DFT results

Crystal & Space group & System & Theory & Remark & Result \\
\hline
Bi2MnO4 & P21/c & - & r²SCAN & - & formation energy -1.41 eV/atom \\
BaGe2NbN5 & P212121 & - & r²SCAN & - & density 5.36 g/cm³; energy above competing phases 98 meV/atom; cohesive energy 5.08 eV/atom \\
SrHf2CoP4 & P2_1/m, no. 11 & - & r2SCAN+rVV10 & the magnetic order is undecided & largest atomic moment 0.45 μB; magnetisation 0.03 T; size of the spin polarisation at Fermi level 3 %; lead of parallel spins over the best other order 0.0 meV per magnetic atom \\
BeSi3O & P1, no. 1 & - & r²SCAN & - & density 2.40 g/cm³; cohesive energy 5.02 eV/atom; states at Fermi level 0.066 per eV per atom \\
FePdSbO5 & P-1 & - & r2SCAN+U+rVV10 & - & calculated band gap 0.46 eV \\
Li8Mn3Si4O15 & P2_1, no. 4 & - & r2SCAN+U & - & calculated least direct gap 4.01 eV \\
spinel magnesium scandium selenide & - & - & r²SCAN & - & formation energy -1.83 eV/atom \\
LaNbS3 & Pnma & - & r2SCAN+rVV10 & - & calculated band gap 0.14 eV \\
Rb2NiAs2(010) surface & Cmcm, no. 63 & spin-unpolarized & r²SCAN & - & ionization energy 1.21 eV \\
Y2PtSe5 & Pbam, no. 55 & - & r2SCAN+rVV10 & - & volume 22.1 Å³/atom \\
Cs2NiFeO4 & R-3, no. 148 & - & derived from the RPA on the spins' coupling (on r2SCAN+U's orbitals) & - & lead of the best antiparallel order over parallel spins by the RPA 370 meV per magnetic atom \\
Ba2Ag2PbBi2Mg2Te6 & R-3m, no. 166 & - & HSE06 with spin-orbit coupling & - & narrowing of HSE06's band gap by spin-orbit coupling 0.17 eV; band gap by HSE06 without spin-orbit coupling 0.17 eV \\